rev-vdW-DF2 gives SiH(CH3)2* on Ni(111) a closest Si(ads)–Ni(surf) contact of 2.25 Å, a closest H(ads)–Ni(surf) contact of 1.55 Å, an internal C-Si bond length of the adsorbate of 1.89 Å and an internal Si-H bond length of the adsorbate of 1.78 Å.
rev-vdW-DF2 predicts that cyclo-C(CH2CH3)(SiI2)CHCHCHCH adsorbed on the Ni/Si-terminated NiSi(111) surface has a closest Si(ads)–Ni(surf) contact of 2.19 Å, a closest I(ads)–Si(surf) contact of 2.74 Å, a closest C(ads)–Si(surf) contact of 1.91 Å, a longest carbon-carbon bond length in the adsorbate of 1.58 Å, an internal C-Si bond length of the adsorbate of 1.92 Å and a max. Si-I bond length (adsorbate) of 2.70 Å.
rev-vdW-DF2 predicts that the cyclo[CH(SiH)CHCHCHCH] ring on Ni-terminated Ni2Si(100), δ phase, axes ordered b < a < c has a closest Si(ads)–Ni(surf) contact of 2.27 Å, a shortest Si_ads–Si_surf distance of 2.65 Å, a closest H(ads)–Ni(surf) contact of 1.58 Å, a closest C(ads)–Ni(surf) contact of 2.09 Å, an internal Si-H bond length of the adsorbate of 1.76 Å and an internal Si-C bond length of the adsorbate of 1.95 Å.
vdW-DF2 gives SiH2Cl2 adsorbed on a bare NiAl(110) slab (1.08 intact molecules per nm²) (remark: partly dissociated, with a bond stretched by over 18%) a shortest bond length between an Si atom of the adsorbate and an Ni atom of the surface of 2.36 Å.